DFT results

formula  symmetry  case  method  frequency at which the normalised accumulated lattice thermal conductivity reaches 50% [cm-1]  frequency at which the normalised accumulated lattice thermal conductivity reaches 90% [cm-1]
lithium chromium pyrophosphate  #4  calculated at 300 K  r²SCAN+U  63  156
BaIn2P2  P21/m  at 600 K  r²SCAN+rVV10  42  100
BiGaBa2O  #11  calculated at 300 K  r²SCAN+rVV10  33  80
ordered Ba0.5Sr0.5As2  #6  calculated at 300 K  r²SCAN+rVV10  43  102
MgBa2Sb2  #72  calculated at 600 K  r²SCAN+rVV10  33  84
Zn3Rb2S4  #72  calculated at 300 K  r²SCAN  40  115
GaInMgSe4  #82  calculated at 600 K  r²SCAN+rVV10  34  76
PbRa2O4  #139  calculated at 300 K  r²SCAN  39  221
SrAs2O6  #193  calculated at 600 K  r²SCAN  90  351
W2FeYO8  #2  calculated at 600 K  r²SCAN+U  55  363
MgY2Te4  #12  calculated at 300 K  r²SCAN+rVV10  38  94
Ba2Bi2O2Se3  C2/m  at 300 K  r²SCAN+rVV10  40  301
BaAs2O6  P-31m  at 300 K  r²SCAN  95  337
GaNiS2  #24  calculated at 300 K  r²SCAN  56  118
CoCs2S2  #72  calculated at 300 K  r²SCAN+rVV10  30  120
Y2GeTe4  C2/m  at 300 K  r²SCAN+rVV10  29  109